Simulation summary

LiVSe2 (space group R3m), iron substituting for vanadium, sublattice concentration 1/7; PBEsol; net μ_spin per cell 3 Bohr magnetons; largest atomic spin magnetic moment 3.032 Bohr magnetons
Sn2TiS4Se2 (space group C2/m); r2SCAN+D3(BJ); mean separation ⟨d⟩ between selenium and its 3 closest neighbors 2.610 Å